Within BEEF-vdW, Ni3Sn2Bi [Cmcm] is found to have a mean atomic volume of 18.6 Å3/atom. CaCu2O3 [Cmmm] was studied in DFT-PBEsol, where its mean atomic volume equals 11.7 Å3/atom. Ti2SiMoC4 [P3m1] (-1% biaxial strain in the (0001) plane) was studied in MACE-MPA-0 (machine-learned potential), where its mean atomic volume equals 12.3 Å3/atom. MnCo2Pd [P3m1] was studied in DFT-r2SCAN, where its mean atomic volume equals 13.0 Å3/atom. Ru5Rh [C2/m] (+2.4% biaxial strain in the (001) plane) was studied in SevenNet-0 (machine-learned potential), where its mean atomic volume equals 14.2 Å3/atom. CrWN2 [Pmm2] (-1.6% biaxial strain in the (001) plane) was studied in DFT-r2SCAN, where its mean atomic volume equals 9.0 Å3/atom. Within PET-MAD-S 1.6 (machine-learned potential), InGa2Al4N7 [R3m] is found to have a mean atomic volume of 11.4 Å3/atom. Within PBEsol+D3, GaAl3P3As [P3m1] is found to have a mean atomic volume of 21.0 Å3/atom.